First-principles data

Q: What does r2SCAN ΔSCF on r2SCAN+rVV10 geometries give for a surface Zn atom (bonded to 3 O, and to Cl of the adsorbate; level with the adsorbate-free surface's top heavy atom) beside intact adsorbed MoO2Cl2 on pristine (10-10)-oriented slab of wurtzite-phase ZnO (coverage = 0.75/nm2) (remark: its lab check passed, but had no case like this; partly dissociated, with a bond stretched by over 18%; at best metastable, as a reacted form is lower)?
A: The ΔE_B(Zn 2p3/2) relative to the substrate line is 0.93 eV, the initial-state contribution to the Zn 2p3/2 core-level shift relative to the substrate peak is 0.85 eV and the Zn 2p3/2 final-state shift vs. the substrate line is 0.08 eV.